Computed values

Task: estimate the rSCAN result for TaNbS2 (P-31m) (remark: doubtful: it includes the strain energy of another functional's geometry).
Answer: energy of mixing from NbS and TaS in the P63/mmc structure 1.092 meV/atom